Relaxed structures from a DFT study of Hf on Al's site next to a vacancy of Al in Al2O3 (R-3c)

They can include metastable forms, forms that only their symmetry keeps from distorting, and reference structures, such as a clean host or a free molecule. Many lattices were held, and may come from another functional. Learned potentials proposed many of the starting structures, and made any amorphous part.

A supercell with the defect (74 Al, 1 Hf and 114 O atoms, charge -1, net moment 1 μB), relaxed in HSE06:
189
Lattice="4.7596 10.9917 -4.3321 7.1393 -9.6178 -4.3321 -11.8989 -1.374 -4.3321" pbc="T T T"
Al 0.03 -0.017 -11.061
Al -0.003 -2.757 -10.59
Al 2.378 1.37 -10.6
Hf -2.622 1.258 -10.548
O -3.111 -5.398 -9.753
O -3.112 -2.884 -9.759
O 4.015 1.257 -9.789
O 1.647 2.857 -9.756
O -0.928 4.124 -9.76
O -3.102 5.429 -9.754
O -0.926 -4.126 -9.748
O 1.649 -2.869 -9.739
O -0.712 -1.28 -9.731
O 4.025 -1.279 -9.729
O 1.468 -0.011 -9.744
O 6.194 -0.01 -9.661
O -0.693 1.252 -9.732
O -3.169 2.991 -9.719
O -3.285 -0.221 -9.583
Al -4.773 -5.476 -8.93
Al 0.008 -5.47 -8.904
Al 2.373 -1.393 -8.895
Al 7.159 -1.428 -8.91
Al 4.699 2.75 -8.916
Al 0.008 2.757 -8.899
Al -2.379 6.894 -8.901
Al -2.342 -1.483 -8.815
Al 7.116 1.356 -8.757
Al -4.812 2.787 -8.826
Al -4.801 -0.053 -8.539
Al 9.564 -0.033 -8.461
Al -4.753 -8.224 -8.439
Al -2.392 -4.158 -8.429
Al 2.393 -4.137 -8.405
Al 0.016 -0.009 -8.401
Al 4.735 -0.041 -8.383
Al 2.381 4.125 -8.42
Al -2.386 4.156 -8.408
Al -4.752 8.246 -8.417
O 8.013 2.738 -7.813
O 7.862 -0.099 -7.721
O 5.501 1.492 -7.718
O -3.843 -9.616 -7.582
O -6.427 -8.307 -7.646
O -1.669 -8.339 -7.597
O -4.035 -6.755 -7.586
O 0.726 -6.774 -7.567
O -6.213 -5.479 -7.591
O -1.454 -5.506 -7.585
O 3.304 -5.506 -7.591
O -4.037 -4.246 -7.587
O 0.732 -4.239 -7.576
O 5.492 -4.233 -7.589
O -1.636 -2.684 -7.571
O 3.114 -2.64 -7.572
O 7.868 -2.642 -7.601
O 0.928 -1.386 -7.57
O 5.674 -1.383 -7.556
O 10.446 -1.385 -7.58
O -6.426 -0.114 -7.564
O 3.099 -0.115 -7.574
O -4.016 1.49 -7.585
O 0.745 1.487 -7.574
O 10.3 1.453 -7.609
O -1.457 2.742 -7.608
O 3.302 2.749 -7.608
O -4.032 4.034 -7.559
O 0.728 4.006 -7.587
O 5.495 4.023 -7.566
O -6.412 5.613 -7.572
O -1.647 5.613 -7.577
O 3.113 5.603 -7.582
O 0.921 6.845 -7.591
O -3.837 6.871 -7.572
O -6.399 8.125 -7.574
O -1.651 8.135 -7.555
O -4.027 9.726 -7.57
O -6.443 -2.663 -7.521
O -3.829 -1.408 -7.521
O -1.611 -0.137 -7.548
O -6.225 2.79 -7.541
Al 2.406 -7.002 -6.768
Al -7.13 -6.815 -6.758
Al -7.104 1.375 -6.761
Al -2.389 -6.867 -6.737
Al 0.003 -2.759 -6.716
Al -4.764 -2.749 -6.733
Al 4.779 -2.747 -6.719
Al 9.49 -2.743 -6.74
Al -2.383 1.355 -6.744
Al 2.412 1.397 -6.735
Al -4.764 5.499 -6.721
Al 0.01 5.492 -6.737
Al 4.756 5.478 -6.718
Al -2.355 9.598 -6.659
Al -4.754 -5.488 -6.265
Al 0.014 -5.503 -6.257
Al 4.749 -5.483 -6.29
Al -7.118 -1.373 -6.252
Al 7.116 -1.216 -6.257
Al -9.52 2.747 -6.276
Al 0.008 2.738 -6.259
Al 4.948 2.683 -6.268
Al -2.38 6.86 -6.256
Al 2.388 6.882 -6.279
Al 7.133 6.88 -6.252
Al -2.403 -1.382 -6.223
Al 2.377 -1.374 -6.248
Al -4.741 2.732 -6.224
O 3.834 -6.852 -5.481
O -3.071 2.66 -5.455
O 1.65 8.34 -5.451
O 1.618 -8.14 -5.369
O 6.43 -8.126 -5.438
O -0.933 -6.862 -5.424
O -3.11 -5.616 -5.418
O 1.647 -5.589 -5.412
O 6.415 -5.599 -5.439
O -5.49 -4.017 -5.405
O -0.722 -4.022 -5.41
O 4.03 -4.01 -5.415
O -3.295 -2.796 -5.439
O -8.071 -2.731 -5.398
O 1.451 -2.745 -5.41
O 6.213 -2.734 -5.42
O -10.257 -1.483 -5.412
O -5.501 -1.48 -5.393
O -0.731 -1.496 -5.403
O 4.004 -1.496 -5.395
O -7.865 0.108 -5.383
O -3.081 0.121 -5.43
O 1.659 0.116 -5.411
O -10.436 1.372 -5.421
O -5.697 1.376 -5.416
O -0.905 1.375 -5.417
O 3.867 1.377 -5.44
O 1.665 2.639 -5.418
O -7.875 2.66 -5.422
O -5.482 4.233 -5.398
O -0.718 4.229 -5.424
O 4.063 4.216 -5.414
O -3.298 5.5 -5.411
O 1.469 5.49 -5.427
O 6.212 5.53 -5.391
O -0.73 6.74 -5.419
O 4.026 6.757 -5.411
O 6.414 8.364 -5.41
O 3.846 9.604 -5.415
O 4.031 -9.736 -5.338
O 6.338 0.034 -5.287
O 6.478 2.71 -5.335
Al 4.785 -8.192 -4.683
Al -2.378 -4.124 -4.573
Al 2.378 -4.1 -4.573
Al -9.531 -0.007 -4.563
Al 0 -0.001 -4.572
Al 4.74 -0.012 -4.553
Al -2.375 4.121 -4.582
Al 2.41 4.121 -4.597
Al 4.767 8.24 -4.578
Al -4.687 -0.01 -4.476
Al -7.19 1.463 -4.153
Al 2.326 -6.796 -4.145
Al -4.752 -2.755 -4.099
Al -0.02 -2.749 -4.069
Al 4.761 -2.733 -4.092
Al -2.376 1.384 -4.111
Al 2.385 1.379 -4.097
Al 0.011 5.484 -4.092
Al 4.747 5.508 -4.089
O -4.014 -1.322 -3.369
O -6.36 -0.034 -3.397
O -4.015 1.314 -3.386
O 3.109 -5.375 -3.253
O -1.663 -2.857 -3.25
O 0.734 1.26 -3.257
O -1.633 2.866 -3.268
O 0.935 4.113 -3.26
O 3.102 5.386 -3.252
O 0.918 -4.121 -3.237
O 3.101 -2.855 -3.247
O 0.73 -1.262 -3.247
O -1.47 0.007 -3.234
O 3.292 0.01 -3.24
O 3.124 2.855 -3.243
Al 2.381 -1.366 -2.4
Al -2.522 -1.324 -2.425
Al 0.006 2.747 -2.425
Al -0.015 -0.025 -1.937
